Within r2SCAN, Pd6GeSi2 (P-62m) is found to have a Fermi-level density of states of 0.20 per eV per atom.